When W_{i} in zinc-blende GeSi (an ordered alloy, charge +1, spin 1/2, about C3v symmetry, nucleus: Si with 4 Ge at 2.40 to 2.41 Å, 6.04 Å from the atom with the most spin, mean of 3 alike) is calculated with PBEsol on HSE06 geometries (remark: sensitive to the k-mesh), the Voronoi spin population of the atom is 0.008 electrons.
When Ga on Sn's site next to Nb on Sn's site in rutile SnO2 (P42/mnm) (charge +1, spin 1/2, about Cs symmetry, nucleus: Sn with 6 O at 2.02 to 2.21 Å, 2.21 Å from the atom with the most spin, mean of 2 alike) is calculated with PBEsol on HSE06 geometries, the Voronoi spin population of the atom is -0.005 electrons.
We ran PBEsol on HSE06 geometries on a nearest-neighbor Si_{i}–Bi_{Si} pair in c-Si (charge 0, spin 1/2, about Cs symmetry, nucleus: Si with 4 Si at 2.32 to 2.37 Å, 5.11 Å from the atom with the most spin, mean of 2 alike) and found that its Voronoi spin population of the atom is 0.023 electrons.
When a nearest-neighbor Zr_{Si}–Ge_{Si} pair in alpha-quartz O2Si (charge -1, spin 1/2, about C1 symmetry, nucleus: Si with 4 O at 1.59 to 1.64 Å, 3.08 Å from the atom with the most spin) is calculated with r2SCAN on HSE06 geometries (remark: a lower, rearranged state exists), the Voronoi spin population of the atom is 0.009 electrons.
We ran PBEsol on HSE06 geometries on Rh on C's site in C (Fd-3m) (charge 0, spin 1/2, about C3v symmetry, nucleus: Rh with 12 C at 1.83 to 2.57 Å, part of the defect, 1.83 Å from the atom with the most spin) and found that its Voronoi spin population of the atom is 0.265 electrons.
We ran HSE on Pd_{Si} in 4H-CSi (4H polytype, charge +1, spin 1/2, on the hexagonal site of Si, about C3v symmetry, nucleus: Pd with 4 C at 2.02 to 2.09 Å, part of the defect, 2.09 Å from the atom with the most spin) and found that its Voronoi spin population of the atom is 0.256 electrons, its s-orbital spin population in the atom's PAW sphere is -0.002 electrons, its spin-up minus spin-down p occupation in the atom's PAW sphere is 0.039 electrons, its atomic d spin population ρ_d (PAW sphere) is 0.168 electrons and its f-projected spin magnetization within the atom's PAW sphere is 0.001 electrons.
We ran PBEsol on HSE06 geometries on Hf on La's site next to Sr on La's site in hexagonal La2O3 (P-3m1) (charge +1, spin 1/2, about C1 symmetry, nucleus: La with 7 O at 2.34 to 2.80 Å, 2.8 Å from the atom with the most spin) (remark: a lower, rearranged state exists) and found that its Voronoi spin population of the atom is -0.006 electrons.
When a nearest-neighbor N_{O}–La_{Zr} pair in HfO4Zr (Pc, no. 7) (polar orthorhombic phase, Hf and Zr in alternate (001) planes, charge +1, spin 1/2, on the O site with 2 Hf and 2 Zr at a mean 2.19 Å, about C1 symmetry, nucleus: Hf with 7 O at 1.99 to 2.45 Å and 1 N at 2.14 Å, 2.14 Å from the atom with the most spin) is calculated with r2SCAN on HSE06 geometries, the Voronoi spin population of the atom is -0.006 electrons.
We ran DD-PBE0 on HSE06 geometries on a nearest-neighbor P_{N}–Mn_{Ga} pair in hexagonal GaN (charge 0, spin 2, about C3v symmetry, nucleus: P with 1 Mn at 2.24 Å and 3 Ga at 2.24 Å, part of the defect, 2.24 Å from the atom with the most spin) and found that its Voronoi spin population of the atom is -0.158 electrons.
When a nearest-neighbor Ti_{Al}–Hf_{Al} pair in w-AlN (charge 0, spin 1, about C1 symmetry, nucleus: Ti with 4 N at 1.99 to 2.11 Å, part of the defect and with the most spin) is calculated with DD-PBE0 on HSE06 geometries, the Voronoi spin population of the atom is 1.256 electrons.
We ran r2SCAN on HSE06 geometries on a nearest-neighbor Y_{Hf}–Si_{Hf} pair in baddeleyite-type HfO2 (charge 0, spin 1/2, about C1 symmetry, nucleus: Si with 5 O at 1.67 to 1.84 Å, part of the defect, 2.95 Å from the atom with the most spin) (remark: a lower, rearranged state exists) and found that its Voronoi spin population of the atom is -0.005 electrons.
We ran HSE on Si on Hf's site next to Si on Hf's site in HfSiO4 (I41/amd) (charge +1, spin 1/2, about C1 symmetry, nucleus: Hf with 8 O at 2.07 to 2.30 Å, 4.23 Å from the atom with the most spin) and found that its Voronoi spin population of the atom is 0.000 electrons.
We ran r2SCAN on HSE06 geometries on Si on Ga's site next to a vacancy of Ga in zinc-blende GaAs (F-43m) (charge 0, spin 1, about C1 symmetry, nucleus: As with 1 Si at 2.36 Å and 2 Ga at 2.46 to 2.48 Å, 3.9 Å from the atom with the most spin) (remark: the ground state is unsure) and found that its Voronoi spin population of the atom is 0.061 electrons.
We ran r2SCAN on HSE06 geometries on a nearest-neighbor La_{Zr}–Cl_{O} pair in monoclinic O2Zr (charge -1, spin 1/2, on the O site with 3 Zr at a mean 2.09 Å, about C1 symmetry, nucleus: Zr with 7 O at 2.06 to 2.30 Å, 3.09 Å from the atom with the most spin) and found that its Voronoi spin population of the atom is 0.181 electrons.
We ran HSE on Rh_{i} in α-Al2O3 (R-3c, no. 167) (charge +2, spin 1/2, about Ci symmetry, nucleus: Rh with 6 O at 2.01 to 2.16 Å and 2 Al at 2.27 to 2.28 Å, part of the defect and with the most spin) and found that its Voronoi spin population of the atom is 0.711 electrons, its s-orbital spin population in the atom's PAW sphere is 0.003 electrons, its spin-up minus spin-down p occupation in the atom's PAW sphere is -0.004 electrons and its atomic d spin population ρ_d (PAW sphere) is 0.716 electrons.
When a nearest-neighbor H_{i}–V_{P} pair in zinc-blende GaP (F-43m, no. 216) (charge +1, spin 1/2, about Cs symmetry, nucleus: P with 4 Ga at 2.34 to 2.36 Å, 2.34 Å from the atom with the most spin) is calculated with HSE (remark: this charge is never the stable one), the Voronoi spin population of the atom is 0.067 electrons, the s-orbital spin population in the atom's PAW sphere is 0.005 electrons, the spin-up minus spin-down p occupation in the atom's PAW sphere is 0.028 electrons and the atomic d spin population ρ_d (PAW sphere) is 0.003 electrons.
When a nearest-neighbor Sc_{Mg}–Sc_{Mg} pair in B1 MgO (charge 0, spin 1, about D2h symmetry, nucleus: O with 5 Mg at 2.07 to 2.12 Å and 1 Sc at 2.25 Å, 2.25 Å from the atom with the most spin, mean of 4 alike) is calculated with r2SCAN on HSE06 geometries, the Voronoi spin population of the atom is 0.018 electrons.
We ran HSE on Ga_{P} in zinc-blende InP (F-43m, no. 216) (charge 0, spin 1, about C3v symmetry, nucleus: In with 4 P at 2.56 Å, 4.92 Å from the atom with the most spin, mean of 3 alike) (remark: the ground state is unsure) and found that its Voronoi spin population of the atom is -0.002 electrons, its s-orbital spin population in the atom's PAW sphere is -0.001 electrons, its spin-up minus spin-down p occupation in the atom's PAW sphere is -0.003 electrons and its atomic d spin population ρ_d (PAW sphere) is 0.001 electrons.
We ran HSE on Ta on Ti's site in rutile TiO2 (P42/mnm) (charge 0, spin 1/2, about C2v symmetry, nucleus: Ti with 6 O at 1.86 to 2.03 Å, 2.86 Å from the atom with the most spin, the higher in isotropic coupling's size of 2 such) (remark: the defect's images may have set the spin's place) and found that its Voronoi spin population of the atom is 0.070 electrons, its s-orbital spin population in the atom's PAW sphere is 0.001 electrons and its atomic d spin population ρ_d (PAW sphere) is 0.070 electrons.
We ran DD-PBE0 on HSE06 geometries on F on O's site next to N on O's site in cubic Y2O3 (Ia-3) (charge -1, spin 1/2, about C1 symmetry, nucleus: Y with 6 O at 2.28 to 2.34 Å, 3.84 Å from the atom with the most spin) (remark: this charge is never the stable one) and found that its Voronoi spin population of the atom is 0.116 electrons.
When Ni_{B} in BN (F-43m, no. 216) (charge +1, spin 1, about Cs symmetry, nucleus: Ni with 4 N at 1.77 Å, part of the defect and with the most spin) is calculated with HSE, the Voronoi spin population of the atom is 1.368 electrons, the s-orbital spin population in the atom's PAW sphere is 0.001 electrons, the spin-up minus spin-down p occupation in the atom's PAW sphere is 0.090 electrons and the atomic d spin population ρ_d (PAW sphere) is 1.207 electrons.
When Mg on Si's site next to interstitial O in beta-Si3N4 (P63/m) (charge -1, spin 1/2, about Cs symmetry, nucleus: Si with 4 N at 1.71 to 1.79 Å, 2.5 Å from the atom with the most spin, mean of 2 alike) is calculated with DD-PBE0 on HSE06 geometries, the Voronoi spin population of the atom is 0.009 electrons.